| crystal | space group | case | functional | remark | result |
|---|---|---|---|---|---|
| monoclinic GaInMo2O8 | C2 | - | hybrid DFT (HSE06) | - | net magnetization 0.2 μB per atom |
| Cu2Sn | P4/nmm | Ge substituting for Sn, 1 in 8 | hybrid DFT (HSE06) | doubtful: it includes the strain energy of another functional's geometry | ΔE_sub 0.4 eV |
| monoclinic MnNiO6Sc2 | P21/c | V(O) (q = 0) center (site 2 of 3), vs. pure elements, 40 atoms/cell | DFT (r2SCAN) | not the ground state | defect formation enthalpy ΔHf 4.2 eV |
| tetragonal IrSi3U | I4mm | - | DFT (r2SCAN) | - | electronic density of states near the Fermi level (within about 0.4 eV) 0.612 states/eV per atom; degree of spin polarisation around EF 53.96 %; maximum local spin moment 2.475 Bohr magnetons |